{"compound": "MnSiO₃", "space_group": "Pbcn, #60", "method": "r²SCAN+U", "magnetization M [Bohr magnetons per atom]": 0.00}